[r²SCAN] Ge5Te6 [C2]: elastic shear modulus = 15 GPa, E = 36 GPa
[r²SCAN] cubic zirconium pyrophosphate [Pa-3, no. 205]: elastic shear modulus = 51 GPa, E = 136 GPa [experiment: shear modulus = 35 GPa (ceramic, about 96% dense, pressureless sintered), Young's modulus = 87 GPa (ceramic, about 96% dense, pressureless sintered)]
[r2SCAN+U] CaLaMgWO6 [Pc]: elastic shear modulus = 54 GPa, E = 144 GPa
[r2SCAN+U] Li4FeW2SbO12 [P1, no. 1]: elastic shear modulus = 102 GPa, E = 248 GPa
[GGA-PBEsol] Y8Si11 [Imm2]: elastic shear modulus = 68 GPa, E = 166 GPa
[r²SCAN] Ca7SiN6 [Pbcn]: elastic shear modulus = 59 GPa, E = 145 GPa
[r2SCAN+rVV10] Pd3AuBi6Sb2 [R-3, no. 148]: elastic shear modulus = 23 GPa, E = 63 GPa
[r²SCAN] Mg3Rh4B2 [P2/m, no. 10]: elastic shear modulus = 66 GPa, E = 172 GPa
[r²SCAN] Ba4Sn11IrO16 [P1, no. 1]: elastic shear modulus = 22 GPa, E = 56 GPa
[GGA-PBEsol] La4Ti3O12 [R-3, no. 148]: elastic shear modulus = 77 GPa, E = 201 GPa
[r²SCAN] Tb5Pd2Bi [I4/mcm, no. 140]: elastic shear modulus = 21 GPa, E = 58 GPa
[r²SCAN] Sr23PbHf4O32 [Cmmm]: elastic shear modulus = 58 GPa, E = 145 GPa